First-principles data

Q: What does LAK on r2SCAN geometries give for an O atom (neighbours Ga at 1.84 Å (which has 3 O), Zn at 1.88 Å (3 O), Zn at 1.97 Å (4 O); 2.92 Å from the defect) at an O vacancy holding one H (charge 0; as H on metal; the missing O was bonded to 3 Ga; nearest metals Ga at 2.2 Å, Ga at 2.3 Å, Ga at 2.4 Å, Ga at 2.7 Å and Zn at 3.0 Å) in a-GaZnO (Ga:Zn = 2:1) (remark: a learned potential made the glass; this form is never the stable one in HSE06)?
A: The site-projected s spin magnetisation (PAW sphere) is 0.007 electrons and the atomic p spin population (PAW sphere) is 0.084 electrons.